{"compound": "Mn3GaN", "space_group": "Pm-3m", "system": "no spin", "method": "DFT-r2SCAN", "remark": "doubtful: it includes the strain energy of another functional's geometry", "total energy relative to the ferromagnetically initialized calculation [meV per Mn atom]": 272.3}
{"compound": "YMn2GeC", "space_group": "Cmcm", "system": "no spin", "method": "DFT (LDA)", "remark": "doubtful: it includes the strain energy of another functional's geometry", "total energy relative to the ferromagnetically initialized calculation [meV per Mn atom]": -0.07}
{"compound": "hexagonal manganese antimonide", "system": "spins alternating (10-10) planes", "method": "MS2", "remark": "doubtful: it includes the strain energy of another functional's geometry", "total energy relative to the ferromagnetically initialized calculation [meV per Mn atom]": 55.55}
{"compound": "half-Heusler PdMnSb", "system": "no spin", "method": "DFT-PBE", "total energy relative to the ferromagnetically initialized calculation [meV per Mn atom]": 2062}
{"compound": "Mn2Sb2Te5", "space_group": "P-3m1", "system": "spins alternating (10-11) planes", "method": "DFT (LDA)", "remark": "doubtful: it includes the strain energy of another functional's geometry", "total energy relative to the ferromagnetically initialized calculation [meV per Mn atom]": -59.68}
{"compound": "cubic Mn3Ga", "space_group": "Fm-3m", "system": "spins alternating (110) planes", "method": "DFT (LDA)", "remark": "doubtful: it includes the strain energy of another functional's geometry", "total energy relative to the ferromagnetically initialized calculation [meV per Mn atom]": -14.52}
{"compound": "Mn3InC", "space_group": "Pm-3m", "system": "spins alternating (111) planes", "method": "DFT-r2SCAN", "remark": "doubtful: it includes the strain energy of another functional's geometry", "total energy relative to the ferromagnetically initialized calculation [meV per Mn atom]": 44.01}
{"compound": "Mn2BiSbO6", "space_group": "R3", "system": "no spin", "method": "SCAN", "remark": "doubtful: it includes the strain energy of another functional's geometry", "total energy relative to the ferromagnetically initialized calculation [meV per Mn atom]": 1917}
{"compound": "LaMn3Si2", "space_group": "P6/mmm", "system": "no spin", "method": "WC", "remark": "doubtful: it includes the strain energy of another functional's geometry", "total energy relative to the ferromagnetically initialized calculation [meV per Mn atom]": 200.4}
{"compound": "ordered MnGa0.5Al0.5", "space_group": "Pmmm", "system": "spins alternating (100) planes", "method": "DFT (LDA)", "remark": "doubtful: it includes the strain energy of another functional's geometry", "total energy relative to the ferromagnetically initialized calculation [meV per Mn atom]": 205.4}
{"compound": "Ga2Mn3Lu3Si", "space_group": "P-6", "system": "spins alternating (0001) planes", "method": "DFT-PBE", "remark": "doubtful: it includes the strain energy of another functional's geometry", "total energy relative to the ferromagnetically initialized calculation [meV per Mn atom]": 53.33}
{"compound": "Zn4PtMn3", "space_group": "Cmmm", "system": "no spin", "method": "DFT-PBEsol", "remark": "doubtful", "total energy relative to the ferromagnetically initialized calculation [meV per Mn atom]": 361.9}
{"compound": "pyrochlore Mn2Y2O7", "system": "spins alternating (001) planes", "method": "LDA+U", "remark": "doubtful: it includes the strain energy of another functional's geometry", "total energy relative to the ferromagnetically initialized calculation [meV per Mn atom]": 13.82}
{"compound": "MnGa2S4", "space_group": "I-4", "system": "no spin", "method": "rSCAN", "remark": "doubtful: it includes the strain energy of another functional's geometry", "total energy relative to the ferromagnetically initialized calculation [meV per Mn atom]": 3104}
{"compound": "ordered Mn3Al0.5Ga0.5C", "space_group": "Fm-3m", "system": "no spin", "method": "DFT (LDA)", "remark": "doubtful: it includes the strain energy of another functional's geometry", "total energy relative to the ferromagnetically initialized calculation [meV per Mn atom]": 140.6}
{"compound": "ordered MnSe0.5Te0.5", "space_group": "R3m", "system": "no spin", "method": "DFT-PBEsol", "total energy relative to the ferromagnetically initialized calculation [meV per Mn atom]": 704.1}
{"compound": "cubic Laves phase Mn2Zr", "system": "spins alternating (001) planes", "method": "DFT (LDA)", "remark": "doubtful: it includes the strain energy of another functional's geometry", "total energy relative to the ferromagnetically initialized calculation [meV per Mn atom]": 52.60}
{"compound": "Mn4MgO8", "space_group": "R-3m", "system": "no spin", "method": "DFT-PBEsol", "total energy relative to the ferromagnetically initialized calculation [meV per Mn atom]": 761.9}
{"compound": "antiperovskite GaMn3C", "system": "spins alternating (111) planes", "method": "AM05", "remark": "doubtful: it includes the strain energy of another functional's geometry", "total energy relative to the ferromagnetically initialized calculation [meV per Mn atom]": 18.39}
{"compound": "cubic perovskite KMnF3", "space_group": "Pm-3m", "system": "spins alternating (001) planes", "method": "rev-vdW-DF2+U", "remark": "doubtful: it includes the strain energy of another functional's geometry", "total energy relative to the ferromagnetically initialized calculation [meV per Mn atom]": -3.90}
{"compound": "GaMn2Si", "space_group": "Pmn21", "system": "no spin", "method": "DFT-PBEsol", "remark": "doubtful: it includes the strain energy of another functional's geometry", "total energy relative to the ferromagnetically initialized calculation [meV per Mn atom]": 167.2}
{"compound": "MnPtAs", "space_group": "P-62m", "system": "no spin", "method": "DFT (LDA)", "remark": "doubtful: it includes the strain energy of another functional's geometry", "total energy relative to the ferromagnetically initialized calculation [meV per Mn atom]": 603.1}
{"compound": "LiMn2Te4", "space_group": "Fd-3m", "system": "spins alternating (001) planes", "method": "DFT (LDA)", "remark": "doubtful: it includes the strain energy of another functional's geometry", "total energy relative to the ferromagnetically initialized calculation [meV per Mn atom]": -60.77}
{"compound": "rhodochrosite (manganese carbonate)", "space_group": "R-3c", "system": "no spin", "method": "PBEsol+U", "remark": "doubtful: it includes the strain energy of another functional's geometry", "total energy relative to the ferromagnetically initialized calculation [meV per Mn atom]": 3756}